DFT results

Q: What does r2SCAN+rVV10, against HSE06's band edges give for interstitial H in HgIBr [Pmmn]?
A: The defect's donor level, below the conduction-band bottom is 0.34 eV, the interstitial hydrogen's acceptor level above the valence-band top is 1.61 eV and the defect's deepest level, from the nearer band edge is 0.34 eV.

Q: What does G0W0@r2SCAN give for SrK$_2$Br$_3$Cl [#5]?
A: The calculated excess of the least direct gap over the band gap by G0W0, before the exciton is 0.08 eV.

Q: What does VASP (PBEsol) give for aluminum-doped GeO$_2$ with a dopant concentration of 10^15.6 cm⁻³, annealed at 650 °C after growth at 1100 °C, an anion share of 1 and a hydrogen partial pressure of 10^0 bar (remark: hydrogen from H2 or its compound with the anion, whichever gives it the lower chemical potential)?
A: The acceptor level is 0.112 eV.

Q: What does HSE06+D3 give for ThS$_2$Cl$_2$ [#12]?
A: The formation energy is -1.88 eV per atom.

Q: What does our DFT code (r2SCAN) give for MoS$_2$ containing 10^18.7 Nb atoms/cm³, grown at 1100 °C and anion richness 0.75 (0 = anion-poor, 1 = anion-rich)?
A: The log10 of the holes per cm³ is 18.19, the log10 of the solubility per cm³ is 20.85 and the supersaturation is -1.17 eV.

Task: estimate the optB86b-vdW result for tungsten(IV) selenide [#190].
Answer: barrier to sliding 0.19 meV/Å² and barrier to sliding, at the harder gap if there are two 0.19 meV/Å²

Task: estimate the PBE result for IrCr [#51].
Answer: formation energy -0.23 eV per atom

Q: What does RPBE energies in a Boltzmann average over cells with 0 to 3 CO give for Ir(111)-supported Rh$_3$Cu with an applied strain of +1.5% at 180 °C?
A: The CO coverage is 0.50 ML.

Q: What does r²SCAN give for CaNaAs [#129]?
A: The volume is 24.5 Å³ per atom.

Task: estimate the DFT code (PBEsol) result for Si: the Si(001) surface with 3 Ge and 1 Si added, structure e175e2.
Answer: energy from the start -1.74 eV

Task: estimate the DFT code (r2SCAN, Freysoldt) result for an impurity atom of tin in the Al$_{34}$Ga$_{12}$In$_2$N$_{48}$ lattice.
Answer: (+/−) depth 0.0231 eV and correlation energy U 0.0453 eV

Q: What does r2SCAN+rVV10 give for molybdenum dihydride [#186]?
A: The formation energy is 0.04 eV per atom.